According to r2SCAN+rVV10, a shorted capacitor of polar (Pca21) Hf0.5Zr0.5O2 (001) between W(110) electrodes (8 cation planes thick, ordered alloy, bcc W strained to fit the film, abrupt single-domain model, polarization counted from cubic fluorite, polarized from bottom to top, with one added O atom between cation planes 2 and 3 from the bottom, one per 79 Å², neutral cell) (remark: not checked against measurements; the added atom left the layer that it was put in) has an E$_f$ of the added O vs. O$_2$ at 0 K (uncorrected) of -1.03 eV, an electrons transferred from defect to bottom-electrode atoms (Bader) of -0.41, an excess Bader electron count due to the defect, summed over the top electrode's own atoms of -0.15 and a Bader charge of the added O of -1.24 e.